DFT results

With hybrid DFT (HSE06), we obtain for the (110) face of TiWB2 (titanium tungsten boride) (Amm2) (4.4 Å thick layer) (remark: doubtful: it includes the strain energy of another functional's geometry) a specific surface energy of 3.48 J m⁻².

Calculations on the (100) face of intermetallic Sr2Pd2Ag (P4/mbm) (14.8 Å thick layer) with DFT (PBEsol) yield a specific surface energy of 0.80 J m⁻².

With BLYP, we obtain for the (100) face of intermetallic PdIn2 (I4/mcm) (9.8 Å thick layer) (remark: doubtful: it includes the strain energy of another functional's geometry) a specific surface energy of 0.31 J m⁻².

With TM, we obtain for the (010) face of AlBN2 (Pc) (5.6 Å thick layer) (remark: doubtful: it includes the strain energy of another functional's geometry) a specific surface energy of 2.47 J m⁻².